crystal; symmetry; system; functional; lowest optical phonon at the zone centre (negative if imaginary) [cm⁻¹]
Pt4AlGa3Ge4; P-43m; +1% uniaxial strain along [001]; PBEsol; 80.85